Simulation summary

r2SCAN+rVV10 gives orthorhombic InAt [Cmcm] a formation energy per atom of -0.4 eV atom⁻¹.